Simulation summary

* ordered ZnIn0.5Ga4.5 [I4_1/amd, tetragonal]: r²SCAN spectral width of the indefinite-permittivity range 0.00 eV, mean imaginary part of the interband dielectric function from 800 to 2500 nm 129
* VFe6Co [P4/mmm, tetragonal]: r²SCAN CIELAB lightness L* 81, a* coordinate in CIELAB color space 1, b* 0.00, CIELAB chroma C* 1
* Fe2PoBr8 [C2/m, monoclinic]: HSE06 largest sphere-integrated Fe moment magnitude 3.49 μB
* BaPd2O4 [I4_1/a, tetragonal]: r²SCAN magnitude of e²qQ/h at the O site 4.26 MHz, highest O NQR frequency 1.26 MHz